According to SOGGA, Mg2Zn5O7 in Imm2 (Imm2 order with 48% unlike pairs) (remark: doubtful: it includes the strain energy of another functional's geometry) has an E − E(Imm2 order, 29% unlike pairs) of -3.684 meV/atom.